Calculated properties

Crystal	System	Theory	Remark	E$_{TS}$(covered) − E$_{TS}$(clean), both relative to the gas phase [eV]
H$_{2}$(ads) → 2 H(ads) on the Ir(111) surface with a preadsorbed Me-amd coverage of 2.5 nm⁻²	1.61 nm² cell, Me-amd: N,N'-dimethylacetamidinate	RPBE//rev-vdW-DF2	the saddle is mainly another motion than the bond's breaking; the clean surface's cell may differ in width; the clean surface's value is doubtful	0.02
breakdown of SiH(CH$_{3}$)$_{3}$* into SiH(CH$_{3}$)$_{2}$* and CH$_{3}$* on an Ru(0001) surface carrying a preadsorbed O layer of 9.8 atoms per nm²	supercell area of 1.02 nm²	optB88-vdW//rev-vdW-DF2	the same calculation in rev-vdW-DF2 missed its lab check on clean surfaces' barriers; the barrier may be too high, as the path starts above the reactants' lowest state; the layer rearranges into a higher form than its reference, and a lower one may exist; DFT didn't follow the whole path; the clean surface's value is doubtful	-0.26
the reaction Rh(acac)(cod)* → Rh(cod)* + acac* on Rh(111) precovered with 7.6 O per nm²	1.57 nm² cell, acac: acetylacetonate, cod: 1,5-cyclooctadiene	optB88-vdW//rev-vdW-DF2	the same calculation in rev-vdW-DF2 missed its lab check on clean surfaces' barriers; the layer has a lower arrangement that the search missed; the layer rearranges into a higher form than its reference, and a lower one may exist; the search may have missed a lower arrangement of the layer; the clean surface's value is doubtful	1.48
*HCOOH → *COOH + *H on (CH$_{3}$)$_{3}$CN*-precovered Mo(321), 3.0 (CH$_{3}$)$_{3}$CN* nm⁻²	supercell area of 1.67 nm²	optB88-vdW//rev-vdW-DF2	the same calculation in rev-vdW-DF2 missed its lab check on clean surfaces' barriers; the layer has a lower arrangement that the search missed; counts from the reactant's rearranged layer; the search may have missed a lower arrangement of the layer; the clean surface's cell may differ in width	0.19